Computed values

Formula	Symmetry	Method	Absorption cross section per unit volume of a small sphere in water from 400 to 700 nm [μm²/μm³]	Absorption cross section per unit volume of a small sphere in water from 700 to 1350 nm [μm²/μm³]
Pt1 Rh1 Sb2	P-3m1	DFT (r2SCAN)	22	5.4
Al1 N1 Y2 Zr1	P4/mmm	DFT (r2SCAN)	14	3.7
ordered Sr0.25Ca0.75Mg2	R3m	DFT (r2SCAN)	34	2.3
Ni8 Ru1	I4/mmm	DFT (r2SCAN)	11	3.0
Sr2Ir2AlSi	P4mm	DFT (r2SCAN)	23	6.1
Hf2 Mn1 Zn1	P4/mmm	DFT (r2SCAN)	9.6	4.7
Ca2 Ga1 Ge1	P2_1/m	DFT (r2SCAN)	14	5.3
BaSc2Sn2O	P4/mmm	DFT (r2SCAN)	16	6.5
ScRh2PtB	P4/mmm	DFT (r2SCAN)	10	2.4
Al4 Ga2 Sc3	C2/m	DFT (r2SCAN)	13	4.7
Ge4 Pt3 Ru1 Y2	P-4m2	DFT (r2SCAN)	18	5.5
Bi2 Cu1 Pt7 Sb2	I4/mmm	DFT (r2SCAN)	16	3.8
Fe6 Si1	R-3m	DFT (r2SCAN)	16	5.5
Mo1 N6 Zr5	C2/m	DFT (r2SCAN)	30	2.9
Cr1 Fe2 Ni1	I4/mmm	DFT (r2SCAN)	9.3	3.4
HfNiGe	Pnma	DFT (r2SCAN)	13	3.9
Nb4W3Mo4	C2/m	DFT (r2SCAN)	11	3.8
ZrAgAuZn	F-43m	DFT (r2SCAN)	19	5.1
Se1 Ta2	C2/m	DFT (r2SCAN)	14	5.0
Al1 Ir1 V6	Pm-3	DFT (r2SCAN)	11	2.9
Au4 Cu1 Mg2 Y1	R-3m	DFT (r2SCAN)	20	3.5
Al1 Ba1 Mg1 Zn2	I4mm	DFT (r2SCAN)	21	5.0
Ni2 Rh7 Y3	R-3m	DFT (r2SCAN)	13	3.1
Ba2 Cu3 O7 Sm1	Pmmm	DFT (r2SCAN)	21	12